When Ti3Ge (space group I-4) (double counting: fixed, bands: r2scan, kelvin: 600) is calculated with r2SCAN+DMFT at 600 K with a fixed double counting, the DMFT magnetic-ion character of the band-edge states (lesser of the two edge values, 0 if there is no gap or a broad band defines it) is 0.00 %.
We ran PBEsol+DMFT at 600 K with U = 6.7 eV, J = 0.91 eV and a fixed double counting on Mn₅B₃ (space group I4/mcm, #140) (u: 6.7, j: 0.91, double counting: fixed, bands: pbesol, kelvin: 600) and found that its DMFT magnetic-ion character of the band-edge states (lesser of the two edge values, 0 if there is no gap or a broad band defines it) is 0.00 %.
When Ba3Ir2O7 (space group I4/mmm) is calculated with r2SCAN+DMFT at 600 K, the DMFT magnetic-ion character of the band-edge states (lesser of the two edge values, 0 if there is no gap or a broad band defines it) is 0.00 %.
When dicobalt germanide (space group Pnma, #62) is calculated with PBEsol+DMFT at 600 K with a fixed double counting, the DMFT magnetic-ion character of the band-edge states (lesser of the two edge values, 0 if there is no gap or a broad band defines it) is 0.00 % and the average long-lived magnetic moment of the Co atoms from DMFT is 0.33 Bohr magnetons.